* a-InGaZnO4 model prepared by cooling at 270 K/ps, O atom (bonded to 2 In and 1 Ga; 2.68 Å from the defect) at interstitial H (charge -1; as a hydroxyl; nearest metals Ga at 2.5 Å, In at 2.7 Å, Zn at 3.0 Å, In at 3.4 Å and In at 3.5 Å): LAK on r²SCAN geometries (remark: such values missed their lab check; a learned potential made the glass; it may ionize in a larger cell; metals trap two of the electrons, and in HSE06 such forms are almost never as stable as charge +1) ¹⁷O quadrupole coupling constant (C_Q) 4.65 MHz
* a-In–Ga–Zn–O with cation ratio In:Ga:Zn = 5:1:3, O atom (bonded to 2 In and 1 Ga at 1.86 to 2.24 Å), defect-free, quenched sample 2: r²SCAN with semicore states (remark: such values missed their lab check; a learned potential made the glass) ¹⁷O quadrupole coupling constant (C_Q) 4.37 MHz
* amorphous InGaO_x (In/Ga = 1/1), O atom (bonded to 1 In and 2 Ga; 2.66 Å from the defect) at interstitial H (charge -1; as a hydroxyl; nearest metals Ga at 2.4 Å, In at 2.6 Å, Ga at 2.9 Å, Ga at 3.0 Å and Ga at 3.1 Å): r2SCAN meta-GGA (remark: such values missed their lab check; a learned potential made the glass; metals trap two of the electrons, and in HSE06 such forms are almost never as stable as charge +1; includes a lasting rearrangement of the glass) ¹⁷O quadrupole coupling constant (C_Q) 4.48 MHz, ηQ 0.52
* amorphous In-Ga-Zn oxide (In:Ga:Zn = 4:2:3), O atom (bonded to 2 In and 1 Ga; 4.00 Å from the defect) at interstitial H (charge -1; as H on metal; nearest metals Zn at 1.8 Å, In at 1.9 Å, Zn at 3.0 Å, Zn at 3.1 Å and In at 3.2 Å): LAK on r²SCAN geometries (remark: such values missed their lab check; a learned potential made the glass; usually not the lowest form at this charge) ¹⁷O quadrupole coupling constant (C_Q) 3.42 MHz
* amorphous In-Ga oxide (In:Ga = 1:2), O atom (bonded to 2 In and 1 Ga; 3.11 Å from the defect) at an O vacancy (charge 0; the missing O was bonded to 1 In and 2 Ga; nearest metals Ga at 1.4 Å, Ga at 2.0 Å, In at 2.1 Å, Ga at 3.4 Å and Ga at 3.4 Å): LAK on r²SCAN geometries (remark: such values missed their lab check; a learned potential made the glass) ¹⁷O quadrupole coupling constant (C_Q) 4.99 MHz